Computed values

## Ti2TaCu (P4/mmm)
r²SCAN results
calculated energy band gap: 0.00 eV

## Sc5Pt2 (Ibam)
r²SCAN results
formation energy from the elements: -0.87 eV per atom